Simulation summary

Co (Fm-3m), solute In on the (111) surface, unreconstructed, with the B step (close-packed, with a triangular microfacet), on the vicinal (332) surface with terraces 11.3 Å wide, one In per 7.3 Å of step, with In attached to the step as an adatom by DFT-PBEsol (remark: converged only to about 0.04 eV) -> work-function shift Δφ with respect to the clean surface -0.12 eV
clean molybdenum (110) surface, ordered monolayer of the alcohol C4H10O (R-OH → RO* + ½ H2, R = butyl), packing density 3.58 molecules/nm², 1 per supercell by rev-vdW-DF2 -> number of gauche defects in the tails 0 per cell, average number of bonds to the surface 3 per molecule, bond length ⟨r(O_mol–Mo_surf)⟩ 2.20 Å
LaF$_3$(0001) surface, ligand transfer F* + HBr → Br* + HF, which hands Br to a top La atom (originally bonded to 9 F), 1.33 nm² surface cell by RPBE//r²SCAN+rVV10 (remark: not checked against measurements) -> reactant adsorption energy before reaction (negative means binding) 0.01 eV, overall reaction energy, separated reactants to separated products 0.04 eV, ΔE from separated reactants to adsorbed products, prior to desorption -0.15 eV, energy of the desorbed gaseous product relative to its adsorbed state 0.19 eV
fluorinated m-ZrO$_2$($\bar{1}$11), F areal density 18.0 × 10¹⁴ cm⁻², reaction Zr(tfac)3* + F* + Htfac(g) → Zr(tfac)4* + HF(g) (tfac = trifluoroacetylacetonate) at a top Zr atom (originally bonded to 6 F; already out on the surface, 6.4 Å from its lattice site), reconstructed surface, 1.33 nm² cell by RPBE//r²SCAN+rVV10 (remark: not checked against measurements; a state may be metastable; crowded by its periodic images; includes a rearrangement of the surface; the surface has many rebuilt forms, and lower ones may exist; the surface is metastable, as it has a lower form) -> reaction energy for uptake of the ligand 1.77 eV
W (#229), W-site V at the energy barrier top for 1/2[11$\bar{1}$] shear on (112) by RPBE on r²SCAN geometries (remark: not checked against measurements) -> segregation energy at the site closest to the fault plane (negative = bound) 0.069 eV
free-standing ZrO$_2$ slab (parent phase: polar orthorhombic Pca21, orientation: (001), cation layers: 6), 1×2 slab, polar c axis, OH⁻ and H⁺ adsorbed on the positive and negative faces respectively, 2 of each per 53 Å² cell by one-shot HSE06 on r²SCAN+rVV10 orbitals and geometries (remark: not checked against measurements; rough, as the bare film leaves this phase) -> total-energy change per pair of compensating surface charges, relative to the bare film, with H$_2$O consumed (negative if favored) -0.634 eV
hydroxylated monoclinic HfO2(-111), with 2.3 terminal OH, 2.3 bridging OH and 2.3 H2O per nm², one impact of a neutral 50 eV Ar atom, incidence ⊥ surface, H 1.16 Å off the incident axis at height 0.2 Å, O 1.18 Å off it at depth 0.3 Å, slab T = 0 K, depth from the top host atom (+ below, − above) by r²SCAN molecular dynamics (remark: the total energy wasn't well conserved; one trajectory, not a mean) -> projectile kinetic energy at 0.8 fs 50.02 eV, projectile kinetic energy at 5 fs 49.91 eV, projectile kinetic energy at 9.2 fs 48.87 eV, projectile kinetic energy at 13.4 fs 44.26 eV, projectile kinetic energy at 17.8 fs 37.08 eV, projectile kinetic energy at 22.7 fs 34.27 eV
cation-deficient wurtzite ZnO with 4.17% of cation sites vacant to compensate Sn on 4.17% of cation sites, no applied stress, one SQS realization with cell contents Zn$_{44}$Sn$_2$O$_{48}$ by r²SCAN+rVV10 -> mean wurtzite internal parameter u 0.3930
amorphous InGaZnO$_4$ with a surface OH density of 6.9 nm⁻², band of the O-H stretch of hydrogen-bonded OH bonded to Hf and In (one mode per cell) at the reacting site before the step O-HfCl3* + H2O → O-HfCl2(OH)* + HCl (earlier: HfCl4 binds at O-H and loses Cl as HCl), cell area 1.2 nm² by rev-vdW-DF2 (remark: such values missed their lab check in r2SCAN+rVV10; one small patch, and a learned potential made the glass; other bonds also changed, which the equation doesn't show) -> harmonic frequency 2459 cm^-1
gaseous GeF4(NHMe2), name: (dimethylamine)tetrafluorogermanium by G0W0@ωB97X-D3(BJ)//ωB97X-D3(BJ) -> vertical ionization energy from occupied level 7 (counted from the HOMO, degenerate levels as one) 15.1 eV, vertical ionization energy from occupied level 8 (counted from the HOMO, degenerate levels as one) 15.2 eV, vertical ionization energy from occupied level 9 (counted from the HOMO, degenerate levels as one) 15.6 eV, vertical ionization energy from occupied level 10 (counted from the HOMO, degenerate levels as one) 15.8 eV, vertical ionization energy from occupied level 11 (counted from the HOMO, degenerate levels as one) 16.8 eV, vertical ionization energy from occupied level 12 (counted from the HOMO, degenerate levels as one) 17.0 eV
Cu (#225), Si_Cu–Ti_Cu defect pair, 108-site supercell, pair separation 3.57 Å, lattice-site separation 3.57 Å, 4 common host neighbors by DFT (r2SCAN) -> closest Ti-Cu contact 2.57 Å, off-center displacement of Ti 0.01 Å
cyclo[CH$_2$CH$_2$CH$_2$CH$_2$CH$_2$CH$_2$]_ads → cyclo[CH$_2$CH$_2$CH$_2$CH$_2$CH$_2$CH]_ads + H_ads at the platinum (111) surface by harmonic transition-state theory on r²SCAN+rVV10//rev-vdW-DF2 (remark: the same calculation in rev-vdW-DF2 missed its lab check on barriers) -> log10 k$_{fwd}$ (s⁻¹) at 200 °C 7.4, log10 k$_{fwd}$ (s⁻¹) at 300 °C 8.4, log10 k$_{fwd}$ (s⁻¹) at 400 °C 9.1, common logarithm of the rate constant of the back reaction in s⁻¹ per site, at 300 °C and unit coverages 5.5, log10 of the reaction probability per gas-surface collision at 300 °C 0.0
lone Mg adatom at a square-microfaceted A step on Pd(111) by RPBE (remark: the same calculation in r2SCAN+rVV10 missed its lab check on barriers; the slab's magnetism may be an artefact) -> E$_a$ for hopping on the upper terrace 0.072 eV, step-edge diffusion barrier (hopping along the step's foot) 0.317 eV, hopping barrier for interlayer transport down the step, measured from the upper-edge site 0.482 eV, ΔE$_{ES}$ for the hopping mechanism, E$_{TS}$(descent) − E$_{TS}$(terrace) 0.493 eV, push-out barrier for step descent, from the upper edge 0.341 eV, ΔE$_{ES}$ for the exchange mechanism, E$_{TS}$(descent) − E$_{TS}$(terrace) 0.352 eV
amorphous In-Ga oxide (In:Ga = 1:1), O atom (bonded to 3 Ga at 1.84 to 2.27 Å), defect-free, quenched sample 7 by HSE06 on r²SCAN geometries (remark: such values missed their lab check; a learned potential made the glass) -> ¹⁷O quadrupole coupling C_Q (eQV_zz/h) 4.65 MHz
F_i near the a-Al$_2$O$_3$/a-InGaZn$_4$O$_7$ interface, interface 1, 0.3 Å into a-Al$_2$O$_3$, charge +3: bonded to 2 Al, charge -1: bonded to 1 Al + 1 Zn by TASK (remark: one site in one model; shallow levels aren't counted; a charge that is stable in HSE06 wasn't tried in r2SCAN) -> stable charge state q for any E$_F$ in the a-InGaZn$_4$O$_7$ gap -1 e
amorphous WO3, reaction W-O + H2S → W-SH + H-O of one molecule with one W-O bond, at one 1.7 Å bond picked for a low transition state, with the attacked W bonded to 4 O, and the leaving O to 1 W by PBE0-D3(BJ) on r²SCAN+rVV10 geometries (remark: barely checked against measurements; a learned potential made the glass; other bonds change too; its cells are open ones, with large voids; probably about 0.2 eV too low, to judge by coupled cluster on molecules; the search is unsure in glasses with a metal; includes the molecule's move from another atom, where it may react more easily; the attacked bond doesn't fully break) -> activation barrier ΔE‡ referenced to the molecule's most stable precursor state at the bond 0.59 eV
Si(100)-(2×1) with the dangling bond of each dimer atom saturated by H, band of the rock of CH3 bonded to C (mixed with the bend of CH bonded to two C and Hf; the higher in wavenumber of 2 such; 2 modes per cell) at the reacting site after the step Si-H* + Hf(MeCp)2Me(OMe) → Si-Hf(MeCp)2(OMe)* + CH4, cell area 1.2 nm² by DFT-PBEsol (remark: not checked against measurements; the product may have lower forms; rough, from few k-points) -> IR intensity per cell summed over both in-plane directions 11 km/mol
homogeneous gas-phase protolytic reaction between SiHCl$_3$ and CH$_3$CH$_2$OH producing SiHCl$_2$OCH$_2$CH$_3$ and HCl by transition-state theory with Eckart tunneling on ωB97M-V//ωB97X-D3(BJ) (remark: this method missed its lab check on rates; part of the path wasn't followed, so the barrier may be higher) -> decadic logarithm of the reaction rate constant in cm³ per molecule per second at 100 °C in the high-pressure limit -21.2, decadic logarithm of the reaction rate constant in cm³ per molecule per second at 200 °C in the high-pressure limit -19.9, decadic logarithm of the reaction rate constant in cm³ per molecule per second at 300 °C in the high-pressure limit -19.1, decadic logarithm of the reaction rate constant in cm³ per molecule per second at 400 °C in the high-pressure limit -18.4
CH$_2$CH$_2$OH adsorbed on the (111) surface of Rh precovered with 2.5 Me-amd per nm², 1.57 nm² cell, Me-amd: N,N'-dimethylacetamidinate by optB88-vdW//rev-vdW-DF2 (remark: the same calculation in rev-vdW-DF2 missed its lab check on clean surfaces) -> formation energy E$_f$ with respect to gaseous CH$_4$, H$_2$O and H$_2$ 1.43 eV
amorphous In-Zn oxide (In:Zn = 1:3), O atom (bonded to 1 In and 3 Zn; 2.49 Å from the defect) at an O vacancy (charge +2; the missing O was bonded to 1 In and 3 Zn; nearest metals Zn at 2.3 Å, In at 2.3 Å, Zn at 2.6 Å, Zn at 2.7 Å and Zn at 2.7 Å) by DFT (r2SCAN) (remark: such values missed their lab check; a learned potential made the glass) -> ¹⁷O quadrupole coupling C_Q (eQV_zz/h) -2.40 MHz, η$_Q$ 0.20
V_Si defect in the near-interface region of SiO$_2$-on-Si$_{0.75}$Ge$_{0.25}$(110) with Si$_{0.75}$Ge$_{0.25}$ pseudomorphically strained to Si, 8.5 angstroms inside the Si$_{0.75}$Ge$_{0.25}$ from interface 2, at a site with 1 Ge and 3 Si bonds by HISS (remark: one site in one model; a nearby site is lower; a lower state of another sort isn't counted; the same calculation in HSE06 missed its lab check) -> +1/0 trap level above the Si$_{0.75}$Ge$_{0.25}$ valence band edge 0.03 eV, 0/-1 trap level above the Si$_{0.75}$Ge$_{0.25}$ valence band edge 0.70 eV
amorphous SiO$_2$ with surface densities of 2.1 OSi(CH3)3 and 2.1 OH per nm², surface C atom (bonded to 3 H, and to C of the adsorbate; 1.2 Å above the adsorbate-free surface's top heavy atom) beside reacted benzaldehyde (turned into C8H9O (with CH3 from the slab, on Si)), coverage = 0.69/nm2 by PBEsol ΔSCF on r²SCAN+rVV10 geometries (remark: its lab check passed, but had no case like this; one small patch, and a learned potential made the glass; the surface is metastable, as it has a lower form; other products may be lower) -> E$_B$(C 1s) (adsorbate-free surface E$_{vac}$ = 0, calibrated to one experimental line) 289.75 eV
Si-H scission by F⁻ (aq., SiH(SiH$_3$)$_2$-H cluster for Si), no further explicit solvent waters, etchant at 1 M, associative pathway by DLPNO-CCSD(T)/CBS//B3LYP-D4 plus ωB97M-V/SMD solvation (remark: this method missed its lab check; with so few waters the separated reactants lie too high, so the etchant seems too reactive) -> relative Gibbs energy of the intermediate adduct (25 °C, separated reactants taken as zero) -22.1 kJ/mol, G$_{rel}$ of the product complex (25 °C, reference: infinitely separated reactants) 63.9 kJ/mol
alpha-Al$_2$O$_3$, $\mathrm{Si_{Al}}$–$\mathrm{Ge_{Al}}$ complex, charge -2, C3 symmetry, local vibrational mode: the 2nd highest of 2 by DFT (r2SCAN) (remark: may lie within the host's longitudinal optical band) -> fraction of the mode's kinetic energy on an O atom 1.63 Å from the defect's Si (largest fraction among 3 such atoms) 0.22, kinetic energy distribution (KED) fraction for the 2nd most contributing of 3 O atoms located 1.63 Å from the defect Si 0.21, proportion of the vibrational mode's kinetic energy carried by an O neighbour 1.63 Å away from the Si of the defect (3rd greatest share of 3 such neighbours) 0.21, fractional contribution of the defect's silicon atom to the kinetic energy of the mode 0.11
non-crystalline In–Ga–Zn oxide with [In]:[Ga]:[Zn] = 1:3:2, O atom (bonded to 2 Ga and 1 Zn; 3.81 Å from the defect) (the higher in coupling of 2 such) at an O vacancy with one H 3.8 Å away (charge -1; as H on metal; the missing O was bonded to 3 Ga; the metals nearest to the vacant site are Ga at 1.4 Å, In at 2.1 Å, Zn at 2.4 Å, Ga at 3.3 Å and Ga at 3.4 Å) by HSE06 on r²SCAN geometries (remark: such values missed their lab check; a learned potential made the glass; metals trap two of the electrons, and in HSE06 such forms are almost never as stable as charge +1) -> ¹⁷O quadrupole coupling C_Q (eQV_zz/h) 5.74 MHz
amorphous In-Ga-Zn oxide (In:Ga:Zn = 1:4:1), Ga atom (bonded to 4 O; 3.14 Å from the defect) at an O vacancy holding one H (charge -1; as H on metal; the missing O was bonded to 1 In and 3 Ga; nearest metals Ga at 1.8 Å, Ga at 2.0 Å, In at 2.5 Å, Ga at 2.5 Å and Ga at 3.1 Å) by DFT (r2SCAN) (remark: such values missed their lab check; a learned potential made the glass; metals trap two of the electrons, and in HSE06 such forms are almost never as stable as charge +1) -> gallium-71 quadrupolar coupling C_Q 22.7 MHz, η$_Q$ 0.46
NiCl$_2$(10$\bar{1}$4) with an extra NiCl$_2$ formula unit, reaction Ni(C2H5)* + Cl* → NiCl(C2H5)(g) at the added Ni atom (originally bonded to 4 Cl), 1.44 nm² surface cell by HSE06-D3(BJ)//r²SCAN+rVV10 (remark: not checked against measurements; another spin state is close in energy) -> desorption energy of the etching product 1.63 eV
hexagonal BN, $\mathrm{N_{B}}$–$\mathrm{Al_{B}}$ complex, at the measured lattice, charge +2, atom: Al with 4 N at 1.74 to 1.99 Å, part of the defect by PBEsol ΔSCF on r²SCAN geometries (remark: such values missed their lab check, which had only other elements) -> ΔE$_B$(Al 2p) relative to Al_B (q = 0) 2.46 eV
H_i near the o-HfO$_2$(100)/a-SiO$_2$ interface, 4.0 Å into the orthorhombic HfO2 from interface 2, bonded to 1 O at charge +1, bonded to 3 Hf at charge -1, Fermi level at the VBM of orthorhombic HfO2, against H2 molecules by HISS (remark: one site in one model; not checked against measurements) -> formation energy of the defect with charge q = +1 -3.35 eV, formation energy of the defect with charge q = -1 5.95 eV
reaction C2H4* → 2 CH2* on Al/Cu-terminated θ-CuAl2(101) by r²SCAN+rVV10//rev-vdW-DF2 (remark: the same calculation in rev-vdW-DF2 missed its lab check; the saddle has no imaginary mode on a rigid slab) -> energy barrier for the surface reaction from the adsorbed initial state 0.60 eV, E$_a$,app (from the gas-phase reactant) -0.01 eV
Cl substituting for Si at the Σ9 (221)[1-10] symmetric tilt grain boundary in fluorite CoSi2, substituting on the most open Si site, one solute atom per 1.27 nm² by DFT (r2SCAN) (remark: not checked against measurements) -> ΔE$_{seg}$ from a substitutional site in bulk CoSi$_2$ (negative = attractive) -0.48 eV
Mg_6 on ML 1T-HfS$_2$, not reacted with the substrate by r²SCAN+rVV10 (remark: this method missed its lab check; the flat form isn't level) -> heaped or upright minus flat-lying energy difference -0.54 eV